Calculated properties

rigid-ion Morse (force field) predicts that ordered Ba2Zr0.5Ti0.5SnO6 (I4/mmm) (under biaxial strain of -1% in the (100) plane) has an energy relative to the unstrained cell of 2.856 meV/atom and a mean in-plane stress, positive in tension of -3.344 GPa.

PET-OMat-S (machine-learned potential) gives Cd3Zn3S5Se (P3m1) an energy of formation of -0.69 eV per atom.

GGA-PBE predicts that Ba2LaIrO6 (Fm-3m) has a net moment of 0.20 μB per atom.

r²SCAN gives Ga5AlN6 (R3) (+1% uniaxial strain along [0001], other dimensions held) a mean distance to the nearest neighbour of 1.929 Å, a shortest distance from Ga to its first shell of neighbours of 1.946 Å and a longest distance from Ga to its first shell of neighbours of 1.971 Å.